Calculated properties

| compound | method | closest C(ads)–Al(surf) contact [Å] | C–H bond length in the adsorbate [Å] | longest intra-adsorbate C-C bond length [Å] |
|---|---|---|---|---|
| CH2CCH surface species on a NiAl(100) slab with aluminum termination | rev-vdW-DF2 | 2.01 | 1.10 | 1.47 |